{"formula": "Ir₆WMg₅", "sg": "Immm", "xc": "r2SCAN", "nearest neighbours (W–Ir) [Å]": 2.61, "nearest neighbours (Mg–Ir) [Å]": 2.65}
{"formula": "WTa₂", "sg": "I4/mmm", "xc": "r2SCAN", "nearest neighbours (Ta–W) [Å]": 2.78}
{"formula": "NbCo10B3", "sg": "Fm-3m", "xc": "r2SCAN", "nearest neighbours (Co–B) [Å]": 2.06, "nearest neighbours (Nb–Co) [Å]": 2.41}
{"formula": "Ca2Ni4Ge3Sb", "sg": "P-4m2", "xc": "r2SCAN", "nearest neighbours (Ni–Ge) [Å]": 2.37, "nearest neighbours (Ni–Sb) [Å]": 2.48, "nearest neighbours (Ca–Ni) [Å]": 3.13}
{"formula": "PdNi₂F₆", "sg": "P4₂/mnm", "xc": "r²SCAN+U", "nearest neighbours (Ni–F) [Å]": 2.01, "nearest neighbours (Pd–F) [Å]": 2.14}
{"formula": "Zn₆Cu₆Zr", "sg": "Immm", "xc": "r2SCAN", "nearest neighbours (Cu–Cu) [Å]": 2.42, "nearest neighbours (Cu–Zn) [Å]": 2.47, "nearest neighbours (Zr–Zn) [Å]": 2.90}
{"formula": "KTl2CaCl5", "sg": "Cmc21", "xc": "r²SCAN+rVV10", "nearest neighbours (Ca–Cl) [Å]": 2.71, "nearest neighbours (K–Cl) [Å]": 2.93, "nearest neighbours (Tl–Cl) [Å]": 3.08}
{"formula": "NbAgBa₃S₆", "sg": "R3̄c", "xc": "r²SCAN+rVV10", "nearest neighbours (Nb–S) [Å]": 2.48, "nearest neighbours (Ag–S) [Å]": 2.81, "nearest neighbours (Ba–S) [Å]": 3.15}
{"formula": "Na2LiUSe4", "sg": "Fmmm", "xc": "r2SCAN", "nearest neighbours (U–Se) [Å]": 2.66, "nearest neighbours (Li–Se) [Å]": 2.82, "nearest neighbours (Na–Se) [Å]": 2.89}
{"formula": "C3H5N2O4PZn", "sg": "P21/c", "xc": "r²SCAN+rVV10", "nearest neighbours (O–H) [Å]": 0.99, "nearest neighbours (N–H) [Å]": 1.03, "nearest neighbours (C–H) [Å]": 1.08, "nearest neighbours (C–N) [Å]": 1.33, "nearest neighbours (P–O) [Å]": 1.52, "nearest neighbours (Zn–O) [Å]": 1.92}
{"formula": "Zr₄AmGd₃O₁₄", "sg": "R3̄m", "xc": "r2SCAN", "nearest neighbours (Zr–O) [Å]": 2.09, "nearest neighbours (Gd–O) [Å]": 2.28, "nearest neighbours (Am–O) [Å]": 2.33}
{"formula": "PbBAsS₄", "sg": "P2₁", "xc": "r²SCAN+rVV10", "nearest neighbours (B–S) [Å]": 1.78, "nearest neighbours (As–S) [Å]": 2.28, "nearest neighbours (Pb–S) [Å]": 2.70}